Calculated properties

Q: What does r2SCAN meta-GGA give for a complex of B substituting for Si and C substituting for O in low quartz (silica) (lowest-energy structure taken separately for each charge) (remark: the supercell may bias an open shell's anisotropy; not checked against measurements)?
A: The dE_f/dε_∥ ((001) biaxial strain, tension positive, charge state -1, E$_{F}$ = E$_{VBM}$) is -5 meV/%, the strain sensitivity of the defect formation energy under [100] uniaxial tensile stress, signed minimum over orientations (q = -1, Fermi level at VBM) is -22 meV/% and the maximum strain derivative of the defect formation energy over orientations, uniaxial tension along [100], charge state -1, Fermi level at the VBM is 19 meV/%.

Task: estimate the r2SCAN meta-GGA result for a Ga atom (bonded to 4 O; 3.37 Å from the defect) at interstitial H (charge +1; as a hydroxyl; nearest metals Ga at 2.5 Å, Zn at 2.6 Å, Zn at 2.6 Å, Ga at 2.7 Å and In at 2.7 Å) in amorphous In-Ga-Zn oxide (In:Ga:Zn = 1:1:2) (remark: such values missed their lab check; a learned potential made the glass).
Answer: ⁷¹Ga quadrupole coupling C_Q (eQV_zz/h) 7.4 MHz and η (EFG) 0.41